At the r²SCAN level, a Zn atom (bonded to 4 O; 3.49 Å from the defect) at interstitial H (charge -1; as a hydroxyl; nearest metals Ga at 2.2 Å, In at 2.5 Å, Zn at 2.6 Å, Ga at 2.7 Å and Ga at 2.8 Å) in InGaZnO4 quenched into the amorphous state at 3 K ps⁻¹ (remark: not checked against measurements; a learned potential made the glass; it may ionize in a larger cell; metals trap two of the electrons, and in HSE06 such forms are almost never as stable as charge +1; includes a lasting rearrangement of the glass; without the cell's charged background, about 0.2 eV higher per unit of positive charge; with the core hole its sign may differ) shows an initial-state Zn 1s core-level binding energy shift relative to the Zn average in the defect-free film of 0.24 eV and a Zn 1s binding energy shift in the initial-state approximation, relative to the same atom without the defect of 0.01 eV.